First-principles data

| compound | system | functional | remark | result |
|---|---|---|---|---|
| amorphous indium-gallium oxide (1:5 In:Ga) | Ga atom (bonded to 4 O at 1.82 to 1.95 Å), defect-free quenched configuration #4 | HSE06 on r2SCAN geometries | such values missed their lab check; a learned potential made the glass | quadrupole interaction constant C_Q of the ⁷¹Ga nucleus 27.6 MHz |
| amorphous Ga-Zn oxide (Ga:Zn = 5:1) | Ga atom (bonded to 4 O; 3.33 Å from the defect) at an O vacancy (charge +2; the missing O was bonded to 3 Ga; nearest metals Ga at 2.2 Å, Ga at 2.5 Å, Ga at 2.6 Å, Ga at 3.1 Å and Zn at 3.1 Å) | HSE06 on r2SCAN geometries | such values missed their lab check; a learned potential made the glass | quadrupole interaction constant C_Q of the ⁷¹Ga nucleus 19.8 MHz |
| amorphous gallium-zinc oxide (2:1 Ga:Zn) | Ga atom (bonded to 4 O at 1.80 to 1.86 Å), defect-free quenched configuration #4 | HSE06 on r2SCAN geometries | such values missed their lab check; a learned potential made the glass | quadrupole interaction constant C_Q of the ⁷¹Ga nucleus -18.9 MHz |
| a-In–Ga–Zn–O with cation ratio In:Ga:Zn = 3:1:1 | Ga atom (with a share of the trapped electrons; neighbours O at 1.84, 1.87 and 1.88 Å; nearest metal In at 2.60 Å; 2.95 Å from the defect) at an O vacancy holding one H (charge -1; as H on metal; the missing O was bonded to 3 In and 1 Zn; nearest metals In at 2.0 Å, Zn at 2.2 Å, In at 2.3 Å, In at 2.3 Å and Ga at 3.0 Å) | HSE06 on r2SCAN geometries | such values missed their lab check; a learned potential made the glass; it may ionize in a larger cell; metals trap two of the electrons, and in HSE06 such forms are almost never as stable as charge +1; includes a lasting rearrangement of the glass | quadrupole interaction constant C_Q of the ⁷¹Ga nucleus -14.4 MHz; electric-field-gradient (EFG) asymmetry η 0.13 |
| amorphous gallium-zinc oxide (1:1 Ga:Zn) | Ga atom (bonded to 4 O; 3.61 Å from the defect) at an O vacancy holding one H (charge +1; as H on metal; the missing O was bonded to 2 Ga and 1 Zn; nearest metals Zn at 1.9 Å, Ga at 2.0 Å, Ga at 3.1 Å, Zn at 3.3 Å and Zn at 3.5 Å) | r2SCAN | such values missed their lab check; a learned potential made the glass; the sign means little, as η is near 1 | quadrupole interaction constant C_Q of the ⁷¹Ga nucleus 12.4 MHz; electric-field-gradient (EFG) asymmetry η 0.90 |
| a-In–Ga–Zn–O with cation ratio In:Ga:Zn = 3:1:2 | Ga atom (bonded to 4 O; 3.53 Å from the defect) at an O vacancy holding one H (charge -1; as H on metal; the missing O was bonded to 1 In and 2 Zn; nearest metals Zn at 1.8 Å, Zn at 2.0 Å, In at 2.1 Å, In at 3.3 Å and Ga at 3.4 Å) | HSE06 on r2SCAN geometries | such values missed their lab check; a learned potential made the glass; it may ionize in a larger cell; metals trap two of the electrons, and in HSE06 such forms are almost never as stable as charge +1 | quadrupole interaction constant C_Q of the ⁷¹Ga nucleus 12.9 MHz |
| a-In–Ga–Zn–O with cation ratio In:Ga:Zn = 2:1:3 | Ga atom (bonded to 6 O; to 5 O without the defect; 2.56 Å from the defect) at interstitial H (charge +1; as a hydroxyl; nearest metals Zn at 2.3 Å, Ga at 2.5 Å, Ga at 2.6 Å, In at 2.6 Å and In at 2.9 Å) | LAK on r2SCAN geometries | such values missed their lab check; a learned potential made the glass; the sign means little, as η is near 1 | quadrupole interaction constant C_Q of the ⁷¹Ga nucleus -16.1 MHz |
| a-In–Ga–Zn–O with cation ratio In:Ga:Zn = 5:1:6 | Ga atom (bonded to 4 O; 3.29 Å from the defect) at an O vacancy holding one H (charge +1; as H on metal; the missing O was bonded to 2 In and 2 Zn; nearest metals Zn at 2.0 Å, In at 2.1 Å, In at 2.1 Å, Ga at 3.7 Å and Ga at 3.7 Å) | HSE06 on r2SCAN geometries | such values missed their lab check; a learned potential made the glass; includes a lasting rearrangement of the glass | quadrupole interaction constant C_Q of the ⁷¹Ga nucleus -13.1 MHz |
| amorphous Ga₂O₃ (a-Ga₂O₃) | Ga atom (bonded to 4 O; to 5 O without the defect; 2.21 Å from the defect) at an O vacancy (charge +2; the missing O was bonded to 3 Ga; nearest metals Ga at 2.1 Å, Ga at 2.2 Å, Ga at 3.0 Å, Ga at 3.1 Å and Ga at 3.3 Å) | LAK on r2SCAN geometries | such values missed their lab check; a learned potential made the glass | quadrupole interaction constant C_Q of the ⁷¹Ga nucleus 18.4 MHz |
| a-In–Ga–Zn–O with cation ratio In:Ga:Zn = 2:1:2 | Ga atom (bonded to 4 O; 3.55 Å from the defect) (the higher in coupling of 2 such) at an O vacancy with one H 2.2 Å away (charge -1; as H on metal; the missing O was bonded to 2 In and 1 Zn; the metals nearest to the vacant site are Zn at 1.7 Å, In at 2.0 Å, In at 2.4 Å, Zn at 2.9 Å and Ga at 3.5 Å) | HSE06 on r2SCAN geometries | such values missed their lab check; a learned potential made the glass; metals trap two of the electrons, and in HSE06 such forms are almost never as stable as charge +1 | quadrupole interaction constant C_Q of the ⁷¹Ga nucleus 22.4 MHz |
| amorphous gallium-zinc oxide (1:5 Ga:Zn) | Ga atom (bonded to 4 O at 1.81 to 1.87 Å) (the highest in coupling of 3 such), defect-free quenched configuration #6 | HSE06 on r2SCAN geometries | such values missed their lab check; a learned potential made the glass | quadrupole interaction constant C_Q of the ⁷¹Ga nucleus 17.9 MHz |
| a-In–Ga–Zn–O with cation ratio In:Ga:Zn = 4:1:1 | Ga atom (bonded to 4 O; 3.91 Å from the defect) at interstitial H (charge -1; as H on metal; nearest metals Zn at 1.6 Å, In at 2.4 Å, Ga at 2.9 Å, In at 3.0 Å and In at 3.0 Å) | LAK on r2SCAN geometries | such values missed their lab check; a learned potential made the glass; usually not the lowest form at this charge | quadrupole interaction constant C_Q of the ⁷¹Ga nucleus -16.6 MHz |
| amorphous In-Ga-Zn oxide (In:Ga:Zn = 3:2:1) | Ga atom (bonded to 4 O; 2.36 Å from the defect) at interstitial H (charge +1; as a hydroxyl; nearest metals Ga at 2.4 Å, Ga at 2.6 Å, Ga at 2.6 Å, In at 2.6 Å and In at 2.9 Å) | LAK on r2SCAN geometries | such values missed their lab check; a learned potential made the glass; the sign means little, as η is near 1 | quadrupole interaction constant C_Q of the ⁷¹Ga nucleus 7.5 MHz |
| amorphous indium-gallium oxide (1:2 In:Ga) | Ga atom (bonded to 5 O; 2.34 Å from the defect) at interstitial H (charge -1; as a hydroxyl; nearest metals Ga at 2.3 Å, In at 2.5 Å, In at 2.5 Å, In at 2.8 Å and Ga at 3.1 Å) | HSE06 on r2SCAN geometries | such values missed their lab check; a learned potential made the glass; metals trap two of the electrons, and in HSE06 such forms are almost never as stable as charge +1; includes a lasting rearrangement of the glass | quadrupole interaction constant C_Q of the ⁷¹Ga nucleus 19.1 MHz |
| a-InGaZnO₄ (low density, 5.53 g/cc) | Ga atom (bonded to 4 O; 3.97 Å from the defect) at interstitial H (charge +1; as a hydroxyl; nearest metals In at 2.5 Å, In at 2.6 Å, Ga at 2.9 Å, In at 3.2 Å and In at 3.5 Å) | r2SCAN | such values missed their lab check; a learned potential made the glass | quadrupole interaction constant C_Q of the ⁷¹Ga nucleus 14.9 MHz; electric-field-gradient (EFG) asymmetry η 0.14 |
| a-In–Ga–Zn–O with cation ratio In:Ga:Zn = 1:2:1 | Ga atom (bonded to 4 O; 3.89 Å from the defect) at interstitial H (charge -1; as H on metal; nearest metals Ga at 1.6 Å, Zn at 2.1 Å, In at 2.8 Å, Zn at 3.0 Å and Zn at 3.2 Å) | HSE06 on r2SCAN geometries | such values missed their lab check; a learned potential made the glass; usually not the lowest form at this charge | quadrupole interaction constant C_Q of the ⁷¹Ga nucleus -20.4 MHz |
| a-In–Ga–Zn–O with cation ratio In:Ga:Zn = 1:4:1 | Ga atom (bonded to 4 O at 1.82 to 1.89 Å) (the higher in coupling of 2 such), defect-free quenched configuration #3 | r2SCAN | such values missed their lab check; a learned potential made the glass | quadrupole interaction constant C_Q of the ⁷¹Ga nucleus 21.2 MHz; electric-field-gradient (EFG) asymmetry η 0.69 |
| amorphous Ga-Zn oxide (Ga:Zn = 1:2) | Ga atom (bonded to 5 O; 3.55 Å from the defect) at an O vacancy (charge 0; the missing O was bonded to 4 Zn; nearest metals Zn at 1.5 Å, Zn at 1.6 Å, Zn at 1.9 Å, Zn at 2.2 Å and Zn at 3.1 Å) | LAK on r2SCAN geometries | such values missed their lab check; a learned potential made the glass | quadrupole interaction constant C_Q of the ⁷¹Ga nucleus 22.3 MHz |
| amorphous indium-gallium oxide (1:1 In:Ga) | Ga atom (bonded to 5 O; 3.89 Å from the defect) at an O vacancy holding one H (charge +1; as H on metal; the missing O was bonded to 2 In and 2 Ga; nearest metals Ga at 1.6 Å, In at 2.2 Å, In at 2.3 Å, Ga at 2.6 Å and Ga at 3.6 Å) | LAK on r2SCAN geometries | such values missed their lab check; a learned potential made the glass | quadrupole interaction constant C_Q of the ⁷¹Ga nucleus 23.2 MHz |
| amorphous indium-gallium oxide (2:1 In:Ga) | Ga atom (neighbours O at 1.85, 1.90 and 1.98 Å; H at 1.57 Å; nearest metal Ga at 3.10 Å; 1.57 Å from the defect) at interstitial H (charge -1; as H on metal; nearest metals Ga at 1.6 Å, In at 2.5 Å, In at 2.8 Å, In at 3.0 Å and Ga at 3.2 Å) | LAK on r2SCAN geometries | such values missed their lab check; a learned potential made the glass; usually not the lowest form at this charge; the sign means little, as η is near 1 | quadrupole interaction constant C_Q of the ⁷¹Ga nucleus 22.1 MHz; electric-field-gradient (EFG) asymmetry η 0.98 |
| amorphous In-Ga-Zn oxide (In:Ga:Zn = 2:3:1) | Ga atom (bonded to 5 O; to 4 O without the defect; 3.67 Å from the defect) at interstitial H (charge -1; as H on metal; nearest metals Zn at 1.6 Å, Ga at 1.7 Å, Ga at 3.2 Å, Ga at 3.5 Å and Zn at 3.6 Å) | r2SCAN | such values missed their lab check; a learned potential made the glass; usually not the lowest form at this charge | quadrupole interaction constant C_Q of the ⁷¹Ga nucleus -10.5 MHz; electric-field-gradient (EFG) asymmetry η 0.75 |